Calculated properties

Calculations on selenium substituting for chlorine (Se_Cl) in a sheet of zirconium chloronitride (1-in-8 replacement) with MACE-MPA-0 (machine-learned potential) yield a ΔE_sub of 1.78 eV.